First-principles data

We ran r2SCAN+rVV10 with HSE06 band edges on a vacancy on the F sublattice in F$_{8}$Sn$_{3}$ [P2$_{1}$/c] (on the 4e position, fractional coordinates 0.27, 0.69, 0.46) (remark: further charges may be stable) and found that its (+/-) charge transition level above the VBM is 1.97 eV and its (+/-) charge transition level below the CBM is 2.53 eV.
When Cr on Cu's site in BaCu2GeSe4 [P3121] is calculated with r2SCAN+rVV10 with HSE06 band edges, the (+/0) charge transition level above the VBM is 0.68 eV and the (+/0) charge transition level below the CBM is 0.99 eV.
We ran PBE0 on a Sc–La defect pair (Sc$_{Hf}$–La$_{Hf}$) in HfO$_{2}$ [Pca2$_{1}$] (remark: the host may rearrange around La_Hf–Sc_Hf(0)) and found that its (0/2-) charge transition level above the VBM is 1.71 eV.
We ran r2SCAN with HSE06 band edges on a vacancy on the O sublattice in AsCaO$_{6}$V [P$\bar{3}$1c] (remark: further charges may be stable; By its imaginary polar vibration the perfect crystal would distort at 0 K, and these numbers are for the undistorted form) and found that its (2+/+) charge transition level above the VBM is 2.11 eV and its (2+/+) charge transition level below the CBM is 1.00 eV.
When a substitutional K impurity at the Ba site in Al$_{2}$As$_{4}$Ba$_{2}$Ca [C2/m] is calculated with r2SCAN+rVV10 with HSE06 band edges, the (0/-) charge transition level above the VBM is 0.04 eV and the (0/-) charge transition level below the CBM is 0.80 eV.
We ran HSE06 on a Cu-on-Ba antisite in BaCu$_{6}$Ge$_{2}$S$_{8}$ [Pbcm] and found that its (-/3-) charge transition level above the VBM is 1.95 eV and its (-/3-) charge transition level below the CBM is 0.14 eV.
We ran r²SCAN on a F–C defect pair (F$_{i}$–C$_{Si}$) in zinc-blende GeSi [F$\bar{4}$3m] (chemically ordered alloy) (remark: C_Si–F_i(+1) can rearrange into a lower defect; C_Si–F_i(-1) can rearrange into a lower defect) and found that its (+/-) charge transition level above the VBM is 0.39 eV.
We ran HSE06 on a vacancy on the O sublattice in DyI$_{3}$O$_{9}$ [P2$_{1}$/c] (on the 4e position, fractional coordinates 0.22, 0.21, 0.82) (remark: further charges may be stable; 4f levels left out) and found that its (2+/+) charge transition level above the VBM is 1.74 eV, its (2+/+) charge transition level below the CBM is 3.16 eV, its (+/0) charge transition level above the VBM is 2.06 eV and its (+/0) charge transition level below the CBM is 2.85 eV.
We ran HSE06 on interstitial Ru in Dy$_{2}$O$_{3}$ [Ia$\bar{3}$] (remark: further charges may be stable; 4f levels left out) and found that its (+/0) charge transition level above the VBM is 4.40 eV, its (+/0) charge transition level below the CBM is 1.09 eV, its (0/2-) charge transition level above the VBM is 4.70 eV and its (0/2-) charge transition level below the CBM is 0.79 eV.
We ran HSE06 on a Sc-on-W antisite in O$_{12}$Sc$_{2}$W$_{3}$ [Pbcn] (8d: 0.14, 0.4, 0.38) and found that its (0/-) charge transition level above the VBM is 3.15 eV, its (0/-) charge transition level below the CBM is 2.60 eV, its (-/3-) charge transition level above the VBM is 3.35 eV and its (-/3-) charge transition level below the CBM is 2.39 eV.
We ran r2SCAN with HSE06 band edges on a substitutional Zr impurity at the Tm site in BClO$_{7}$Tm$_{4}$ [P2$_{1}$/c] (on the 4e position, fractional coordinates 0.07, 0.62, 0.41) (remark: 4f levels left out) and found that its (2-/3-) charge transition level above the VBM is 6.19 eV and its (2-/3-) charge transition level below the CBM is 0.34 eV.
When a vacancy on the Ge sublattice in BGeLiO$_{4}$ [I$\bar{4}$] is calculated with HSE06, the (4+/3+) charge transition level above the VBM is 0.06 eV, the (4+/3+) charge transition level below the CBM is 6.73 eV, the (3+/2+) charge transition level above the VBM is 0.65 eV, the (3+/2+) charge transition level below the CBM is 6.13 eV, the (2+/+) charge transition level above the VBM is 2.05 eV and the (2+/+) charge transition level below the CBM is 4.73 eV.
We ran DD-RSH-CAM on Te on P's site in CuIn3P2Te2 [P-4m2] and found that its (+/0) charge transition level above the VBM is 0.97 eV and its (+/0) charge transition level below the CBM is 0.00 eV.
We ran r2SCAN with HSE06 band edges on a substitutional Cl impurity at the O site in cuspidine-type Ga$_{2}$O$_{9}$Pr$_{4}$ (on the 4e position, fractional coordinates 0.42, 0.0, 0.11) (remark: 4f levels left out) and found that its (+/-) charge transition level above the VBM is 4.27 eV and its (+/-) charge transition level below the CBM is 0.89 eV.
When a substitutional Al impurity at the W site in 2H-Se$_{2}$W is calculated with HSE06 (remark: further charges may be stable), the (0/-) charge transition level above the VBM is 0.56 eV and the (0/-) charge transition level below the CBM is 0.96 eV.
When a vacancy on the Sr sublattice in BaO$_{4}$Sr$_{3}$ [Cmmm] (crystallographic site 4f, (x, y, z) = (0.25, 0.25, 0.5)) is calculated with r2SCAN with HSE06 band edges (remark: further charges may be stable), the (-/2-) charge transition level above the VBM is 1.07 eV and the (-/2-) charge transition level below the CBM is 3.10 eV.